Computed values

rev-vdW-DF2 predicts that the reaction Si2Cl6* → 2 SiCl3* on Si-terminated tetragonal MoSi2(112) precovered with 6.5 Cl per nm² (1.24 nm² cell) (remark: the surface itself rearranges; the layer rearranges into a higher form than its reference, and a lower one may exist; may include a further rebuilding of the surface; a lower path, on which other bonds change too, may exist) has a d(Si–Si) at the saddle point for the bond being cleaved of 2.78 Å, a transition-state imaginary-mode wavenumber with immobile slab atoms, sign dropped of 11 cm-1, a net Bader charge on the adsorbate in the activated complex of -0.60 e and a zero-point energy correction to the forward activation energy of -0.03 eV.